crystal; symmetry; functional; remark; result
Al2SiTe; I-42d; r²SCAN and r²SCAN+rVV10; signs depend on the cell's orientation; "r63 2.36 pm/V; r41 2.27 pm/V"
MgCa2Sb2; Cmc21; r²SCAN and r²SCAN+rVV10; signs depend on the cell's orientation; "r23 2.40 pm/V; r33 1.85 pm/V; r51 -1.02 pm/V; r42 1.01 pm/V; r13 0.76 pm/V"
Pt4TiZr2Sb4; I-42m; r²SCAN; signs depend on the cell's orientation; "r41 1.18 pm/V; r63 1.04 pm/V"
ZrHfO4; I41md; r²SCAN; signs depend on the cell's orientation; "r13 -0.03 pm/V; r51 -0.01 pm/V; r33 0.00 pm/V"
ZnCdSe2; Cm; r²SCAN and r²SCAN+rVV10; signs depend on the cell's orientation; "r51 -1.34 pm/V; r62 1.32 pm/V; r21 1.29 pm/V; r13 -1.25 pm/V"
AuGeP; C2; r²SCAN; signs depend on the cell's orientation; "r32 2.70 pm/V; r43 2.54 pm/V; r12 -2.01 pm/V; r22 -1.13 pm/V; r61 -0.96 pm/V; r63 0.54 pm/V"
SnNa4O3; Cc; r²SCAN; signs depend on the cell's orientation; "r51 2.58 pm/V; r13 2.52 pm/V; r31 -1.32 pm/V; r53 -1.11 pm/V; r11 -0.92 pm/V; r23 -0.59 pm/V"
B2S2O9; C2; r²SCAN and r²SCAN+rVV10; signs depend on the cell's orientation; "r32 0.85 pm/V; r61 -0.63 pm/V; r43 0.61 pm/V; r12 -0.54 pm/V; r41 -0.35 pm/V; r22 -0.30 pm/V"
TaAu3Te4; P-43m; r²SCAN and r²SCAN+rVV10; signs depend on the cell's orientation; r41 -1.66 pm/V
triclinic hilgardite (Ca2B5O9Cl·H2O); P1; r²SCAN; signs depend on the cell's orientation; "r32 -0.41 pm/V; r43 -0.22 pm/V; r33 0.22 pm/V; r12 0.17 pm/V; r62 0.12 pm/V; r52 0.10 pm/V"
Ga2SiSe; I-42d; r²SCAN; signs depend on the cell's orientation; "r63 3.53 pm/V; r41 3.13 pm/V"
SnTiZr2O8; P2; r²SCAN; signs depend on the cell's orientation; "r63 -0.34 pm/V; r52 0.25 pm/V"
LiGaN4H8; P21; r²SCAN and r²SCAN+rVV10; signs depend on the cell's orientation; "r12 0.06 pm/V; r63 0.00 pm/V"
BiTeO4; C2; r²SCAN; signs depend on the cell's orientation; "r63 -0.68 pm/V; r52 0.34 pm/V"
ZnCu2SiSe2S2; C2; r²SCAN; signs depend on the cell's orientation; "r63 0.93 pm/V; r52 0.90 pm/V; r32 0.83 pm/V; r12 -0.82 pm/V; r43 0.72 pm/V; r61 -0.59 pm/V"
Ag3VSe4; P-43m; r²SCAN and r²SCAN+rVV10; signs depend on the cell's orientation; r41 -0.47 pm/V